First-principles data

r2SCAN+U run on VGa3O6 (space group R-3) finished: computed band gap = 1.4 eV